First-principles data

Measurements on Ga0.5Al0.5Sb (alloy, F-43m) find a Knoop hardness of 3.29 GPa (polycrystal). Within r2SCAN, ordered Ga0.5Al0.5Sb (I-42d, No. 122) is found to have a theoretical Vickers hardness (H_v, empirical model) of 5.068 GPa, a longitudinal acoustic velocity (polycrystalline average) of 4.546 km s⁻¹, a transverse acoustic velocity v_T in polycrystalline form of 2.635 km s⁻¹ and a Debye characteristic temperature from elastic data of 282.7 K.